When ZrCuBi [P63/mmc] is calculated with r2SCAN+rVV10, the atomic volume is 19.8 Å³ per atom.
We ran HSE06 on In2TeSe [R3m] and found that its calculated smallest direct gap is 0.93 eV.
We ran PBEsol on SrHg2Ga2 [I4/mmm] and found that its magnetic moment is 0.00 μB per atom.
When BaYCuTe3 [Cmcm] is calculated with r2SCAN+rVV10, the m*_DOS,e is 0.58 m_0, the minimum directional electron effective mass is 0.29 m_0, the electron effective mass in the heaviest direction is 0.83 m_0, the interband spacing to the next-higher band at the electron band edge is 0.67 eV, the density of states effective mass of holes mdh is 0.54 m_0 and the hole effective mass in the lightest direction is 0.27 m_0.
We ran DD-r2SCANH with spin-orbit coupling on RbF2 [C2/m] and found that its DD-r²SCANH Eg(min. direct) − Eg(fundamental) is 0.04 eV.
When PbSn4SiO4(PO4)2 [Cc] is calculated with r2SCAN+rVV10, the magnetic moment is 0.00 μB per atom.
We ran r2SCAN with the coupling to phonons on Zr2ReTc3 [R-3m] and found that its linear specific heat coefficient at the r2SCAN level is 48.16 mJ/(mol K²).
We ran r2SCAN+rVV10 on CsHgScSe3 [Cmcm] and found that its low-frequency dielectric constant is 24.8.
We ran r²SCAN on AlGe2Se [P-3m1] and found that its CBM effective mass is 0.38 m_0.
We ran r²SCAN on TiSnSb [Fmmm] and found that its E_form is -0.30 eV atom⁻¹.
When Bi(IO3)2Cl [P3] is calculated with HSE06, the calculated smallest direct gap is 4.08 eV.
When Pd3Pb2Se2 [R-3m] is calculated with linear response in PBEsol, the electron-phonon coupling constant λ is 0.69.